[DFT-r2SCAN] ScHf₃Ir₁₂ (P4/mmm), neutral hafnium-site vacancy (V_Hf) (site 2 of 2), 32 atoms/cell: DOS within ~0.4 eV of EF = 0.795 states/eV per atom
[DFT-r2SCAN] InGa₂B₂P₅ (R3m), arsenic at the phosphorus position (As_P) (site 5 of 5), sublattice concentration 1/15: substitution energy E_sub = 0.6 eV
[r2SCAN+SOC] LaAuCu4 (F-43m), Ag substituting for Au, 1 in 4: DOS within ~0.4 eV of EF = 0.445 states/eV per atom
[v2-sregTM] Ca₆AuSb₂, (10-10) film, thickness ≈ 14 Å, indices referred to the ordered cell: work function Φ = 2.8 eV
[PET-OMat-S+D3(BJ) (machine-learned potential)] Cs₂TiClBr₅ (I4mm): incompressibility = 12 GPa
[DFT (LDA)] aluminum monoxycarbide (I4̄2d), (110) surface, t_film = 6.2 Å: ionization potential (IP) = 5.5 eV
[DFT-HSE06] Al₅NAs₄ (Cm), neutral arsenic-on-aluminum antisite defect (As_Al) (site 2 of 5), 50 atoms/cell (remark: doubtful): calculated HOMO-LUMO energy gap ΔEHL = 0.400 eV
[DFT-r2SCAN] Cs2FeF4 (I4/mmm) (remark: doubtful): harmonic mean of the directional hole effective masses = 4.614 m0
[DFT-HSE06] Co₂Al₅ (P6₃/mmc), copper at the cobalt position (Cu_Co) (6-fold site), sublattice concentration 1/8: DOS within ~0.4 eV of EF = 0.223 states/eV per atom
[PET-OMat-S (machine-learned potential)] nickel pyrovanadate (C2/m): incompressibility = 120 GPa
[DFT-r2SCAN] InAlTe₂ (R3m), (112̄0) surface, t_film = 8.1 Å: average nearest-neighbor distance ⟨dNN⟩ = 2.827 Å, extent of the slab's atomic coordinates along the surface normal = 7.755 Å, separation of the closest pair of atoms = 2.640 Å
[DFT-r2SCAN] TiSnS₂Se₂ (Imm2): a-axis lattice constant = 7.155 Å, unit cell dimension b = 7.534 Å, cell parameter along the c axis = 10.56 Å
[r2SCAN+D3(BJ)-ATM] Mg₃Cd₃S₅Te (Cm), arsenic at the sulfur position (As_S) (site 3 of 5), sublattice concentration 1/15: largest atomic spin magnetic moment = 0.177 Bohr magnetons
[DFT-r2SCAN] ScGaN₂ (C2/m), (010) surface, t_film = 4.6 Å (remark: doubtful: the cell's symmetry or starting geometry may have kept it from a lower structure): surface energy per unit area = 2.8 J m⁻²
[DFT-r2SCAN] La₂Zr₂BiSb (Fmm2): DOS within ~0.4 eV of EF = 1.129 states/eV per atom, VRH shear modulus G = 32.24 GPa, Young's modulus (Voigt–Reuss–Hill average) = 83.98 GPa, polycrystalline Poisson's ratio ν (Hill average) = 0.302, longitudinal wave speed cL in a polycrystal = 3.875 km/s, transverse sound velocity vt of the polycrystalline aggregate = 2.063 km/s
[r2SCAN+D3(BJ)-ATM] LaPS (Pnma), silicon at the phosphorus position (Si_P), 12.5% Si substitution (remark: doubtful: the moment doesn't fit the electron count, so bands are partly filled on this k-mesh): net spin magnetization integrated over the cell = 0.875 Bohr magnetons, largest atomic spin magnetic moment = 0.150 Bohr magnetons
[PET-OMat-S (machine-learned potential)] Ti₅Co₃Al₂ (P4/mmm) (remark: without LO-TO splitting): maximum zone-center phonon frequency (no LO-TO splitting) = 306 cm^-1
[DFT-r2SCAN] SrAg₃Ga₂ (C2/m), (110) surface, t_film = 12.4 Å: surface energy per unit area = 0.9 J m⁻²
[DFT-HSE06] RuCoCu₂ (P4/mmm): DOS within ~0.4 eV of EF = 0.469 states/eV per atom, near-EF spin polarization = 3.56 %, largest atomic spin magnetic moment = 2.174 Bohr magnetons
[DFT-PBEsol] cubic lanthanum oxide (Ia3̄), tantalum at the lanthanum position (Ta_La) (site 1 of 2), sublattice concentration 1/16: substitution energy E_sub = 3.7 eV
[BLYP] BaSrGa₄O₈ (P3̄1m), neutral gallium-site vacancy (V_Ga), 42 atoms/cell: net spin magnetization integrated over the cell = 3 Bohr magnetons, largest atomic spin magnetic moment = 0.609 Bohr magnetons
[PBEsol+D3] Ag2TeS3 (Cc), (010) surface, 5.7 Å film: ionization potential (IP) = 5.3 eV
[TM] Ta₄InSe₄S₄ (F4̄3m), (001) surface, t_film = 10.4 Å: DOS within ~0.2 eV of EF = 0.332 states/eV per atom
[DFT-PBEsol] Mg₃Si₂ (P4/mbm), arsenic at the silicon position (As_Si), sublattice concentration 1/16 (remark: doubtful): substitution energy E_sub = -0.5 eV
[DFT-HSE06] MoGeO₄ (I4₁md) (remark: doubtful: it includes the strain energy of another functional's geometry): E_form = -1.7 eV atom⁻¹
[DFT-r2SCAN] h-tungsten trioxide (P6₃/mcm), nitrogen at the oxygen position (N_O) (next to 1 W), sublattice concentration 1/18: net spin magnetization integrated over the cell = 1 Bohr magnetons, largest atomic spin magnetic moment = 0.603 Bohr magnetons
[DFT-PBEsol] Mo₂GaB (P6₃/mmc): E_form = -0.3 eV atom⁻¹
[DFT-PBEsol] Ba₂Sr₆Au (Fm3̄m), neutral native barium interstitial (Baᵢ), pure-element reservoirs, 36-atom supercell: defect formation energy = 1.5 eV
[DFT (LDA)] Ru₅Pt (P6̄m2) (remark: doubtful: it includes the strain energy of another functional's geometry): E_form = 0.0 eV atom⁻¹
[DFT-PBEsol] NiSn (P6₃/mmc), (101̄0) surface, t_film = 13.6 Å: surface energy per unit area = 1.3 J m⁻²
[PBEsol+DMFT] Mn₂FeGa (F4̄3m): maximum long-time d-shell magnetic moment in the paramagnetic phase = 2.452 Bohr magnetons, highest instantaneous on-site magnetic moment of the d electrons = 2.891 Bohr magnetons
[DFT-PBEsol] MgMnP (P4/nmm): DOS within ~0.4 eV of EF = 0.545 states/eV per atom, near-EF spin polarization = -22.16 %, largest atomic spin magnetic moment = 1.582 Bohr magnetons